- CaInBr3, (010) slab, thickness of about 14 Å, with substitution of the outermost In by Li: PBEsol mean distance to the nearest neighbour 2.767 Å, height between the outermost atoms 10.88 Å, distance from a replaced site to the nearest atom of the rest of the film 2.511 Å
- tetragonal Au4InSnSb2 (I4/mmm), (100) surface, 5.6 Å thin film: r²SCAN mean distance to the nearest neighbour 2.772 Å, distance between the film's outermost nuclei 3.118 Å, shortest distance between two atoms 2.749 Å
- Fe4Ir, (110) slab, film thickness ~9 Å, {310}-oriented with respect to the parent cubic axes, Mo in place of the outermost Fe: PBEsol mean distance to the nearest neighbour 2.453 Å, height between the outermost atoms 8.406 Å, distance from a replaced site to the nearest atom of the rest of the film 2.426 Å
- tetragonal Rh4NiIn5 (P4/mmm), (110) surface, 4.4 Å thin film: r²SCAN mean distance to the nearest neighbour 2.726 Å, distance between the film's outermost nuclei 2.599 Å, shortest distance between two atoms 2.646 Å
- tetragonal V2WSi2 (P4/mbm), (100) surface, 12.9 Å thin film: r²SCAN mean distance to the nearest neighbour 2.427 Å, distance between the film's outermost nuclei 11.59 Å, shortest distance between two atoms 2.357 Å
- tetragonal MoPd8 (I4/mmm), (110) surface, 11.6 Å thin film: r²SCAN mean distance to the nearest neighbour 2.686 Å, distance between the film's outermost nuclei 9.668 Å, shortest distance between two atoms 2.655 Å
- rhombohedral Na2Li2CaBi2 (R-3m), (11-20) surface, 12.3 Å thin film: HSE06 mean distance to the nearest neighbour 2.988 Å, distance between the film's outermost nuclei 10.29 Å, shortest distance between two atoms 2.792 Å
- cubic AuAgSb (F-43m), (110) surface, 9.1 Å thin film: r²SCAN mean distance to the nearest neighbour 2.724 Å, distance between the film's outermost nuclei 7.501 Å, shortest distance between two atoms 2.669 Å
- trigonal Ni2ZnAl2 (P-3m1), (0001) surface, 4.9 Å thin film: r²SCAN mean distance to the nearest neighbour 2.405 Å, distance between the film's outermost nuclei 3.188 Å, shortest distance between two atoms 2.395 Å
- monoclinic RbCo3O6 (C2/m), (010) surface, 8.4 Å thin film: PBEsol mean distance to the nearest neighbour 1.909 Å, distance between the film's outermost nuclei 6.880 Å, shortest distance between two atoms 1.729 Å
- tetragonal AgCuZn2 (I-4m2), (100) surface, 5.6 Å thin film: r²SCAN mean distance to the nearest neighbour 2.611 Å, distance between the film's outermost nuclei 3.843 Å, shortest distance between two atoms 2.506 Å
- InSn3 (P63/mmc), (0001) surface, 5.5 Å film: PBEsol mean distance to the nearest neighbour 3.259 Å, distance between the film's outermost nuclei 2.735 Å, shortest distance between two atoms 3.241 Å
- hexagonal Y3NiAl3Ge2 (P-62m), (10-10) surface, 17.9 Å thin film: r²SCAN mean distance to the nearest neighbour 2.691 Å, distance between the film's outermost nuclei 16.70 Å, shortest distance between two atoms 2.557 Å
- orthorhombic LaCo2Zn5 (Immm), (010) surface, 10.8 Å thin film: r²SCAN mean distance to the nearest neighbour 2.461 Å, distance between the film's outermost nuclei 9.640 Å, shortest distance between two atoms 2.347 Å
- Ga3AlAs2Sb2 (Cm), (010) surface, 6.3 Å film: r²SCAN mean distance to the nearest neighbour 2.499 Å, distance between the film's outermost nuclei 4.897 Å, shortest distance between two atoms 2.422 Å
- cubic YbB12 (Fm-3m), (001) surface, 11.2 Å thin film: r²SCAN mean distance to the nearest neighbour 1.757 Å, distance between the film's outermost nuclei 9.711 Å, shortest distance between two atoms 1.635 Å
- tetragonal Ti2Nb (I4/mmm), (001) surface, 4.4 Å thin film: r²SCAN mean distance to the nearest neighbour 2.791 Å, distance between the film's outermost nuclei 2.786 Å, shortest distance between two atoms 2.786 Å
- Na2Li2PbSb2, (10-11) slab, around 8 Å in thickness, indices relative to the ordered structure's axes, outermost Li exchanged for Ag: PBEsol mean distance to the nearest neighbour 2.825 Å, height between the outermost atoms 6.198 Å, distance from a replaced site to the nearest atom of the rest of the film 2.660 Å
- hexagonal YZrCu2Ga2 (P-6m2), (11-20) surface, 6.4 Å thin film: r²SCAN mean distance to the nearest neighbour 2.603 Å, distance between the film's outermost nuclei 4.483 Å, shortest distance between two atoms 2.457 Å
- Ti3W2Zn (P4/mmm), (110) surface, 4.5 Å film: r²SCAN mean distance to the nearest neighbour 2.560 Å, distance between the film's outermost nuclei 2.253 Å, shortest distance between two atoms 2.520 Å
- K2NiF4-type Sr2CrO4, (001) surface, 18.8 Å thin film: r²SCAN mean distance to the nearest neighbour 2.104 Å, distance between the film's outermost nuclei 16.62 Å, shortest distance between two atoms 1.893 Å
- MnCo2Al, (110) slab, thickness of about 10 Å, with substitution of the outermost Al by Sn: PBEsol mean distance to the nearest neighbour 2.410 Å, height between the outermost atoms 8.796 Å, distance from a replaced site to the nearest atom of the rest of the film 2.529 Å
- TiTaB3 (Cmcm), (001) surface, 7.7 Å film: r²SCAN mean distance to the nearest neighbour 1.984 Å, distance between the film's outermost nuclei 6.161 Å, shortest distance between two atoms 1.717 Å
- TlF3 (Pnma), (010) surface, 3.5 Å film: HSE06 mean distance to the nearest neighbour 2.160 Å, distance between the film's outermost nuclei 2.652 Å, shortest distance between two atoms 2.146 Å
- Ca4Mg (P-421c), (110) surface, 5.0 Å film: r²SCAN mean distance to the nearest neighbour 3.554 Å, distance between the film's outermost nuclei 3.031 Å, shortest distance between two atoms 3.537 Å
- CoPt2Ni3 (P-3m1), (10-10) surface, 4.6 Å film: r²SCAN mean distance to the nearest neighbour 2.440 Å, distance between the film's outermost nuclei 3.595 Å, shortest distance between two atoms 2.358 Å
- rhombohedral Ni3AgAl4 (R3m), (11-20) surface, 4.1 Å thin film: PBEsol (remark: doubtful: the cells may differ in a second way, such as a distortion that only some of them made, so their differences needn't come from the stated change) mean distance to the nearest neighbour 2.473 Å, distance between the film's outermost nuclei 2.975 Å, shortest distance between two atoms 2.177 Å
- tetragonal Cu2SiSe4 (I-42m), (101) surface, 18.9 Å thin film: r²SCAN mean distance to the nearest neighbour 2.302 Å, distance between the film's outermost nuclei 18.10 Å, shortest distance between two atoms 2.249 Å
- rhombohedral ordered Hg0.5Zn0.5O (R-3m), (11-20) surface, 6.4 Å thin film: r²SCAN mean distance to the nearest neighbour 1.947 Å, distance between the film's outermost nuclei 5.175 Å, shortest distance between two atoms 1.933 Å
- Pb2SnSTe2 (P3m1), (11-20) surface, 11.0 Å film: HSE06 mean distance to the nearest neighbour 2.829 Å, distance between the film's outermost nuclei 9.174 Å, shortest distance between two atoms 2.452 Å
- L21 CeCu2In, (110) surface, 9.4 Å thin film: PBEsol mean distance to the nearest neighbour 2.781 Å, distance between the film's outermost nuclei 7.362 Å, shortest distance between two atoms 2.759 Å
- tetragonal LaZrPd2 (P4/mmm), (110) surface, 7.1 Å thin film: r²SCAN mean distance to the nearest neighbour 2.838 Å, distance between the film's outermost nuclei 5.440 Å, shortest distance between two atoms 2.681 Å